r2SCAN+rVV10 run on NiSO4·4H2O in P1 (remark: the magnetic order is undecided) finished: net spin moment = 0.1 Bohr magnetons per atom
r2SCAN meta-GGA run on ReP2O7 in Pa-3 finished: net spin moment = 0.0 Bohr magnetons per atom
r2SCAN+D4 run on Bi3LaO4Te2 in Cmcm finished: net spin moment = 0.0 Bohr magnetons per atom
DFT (PBE) run on GaSc4Te2 in I4/mcm finished: net spin moment = 0.3 Bohr magnetons per atom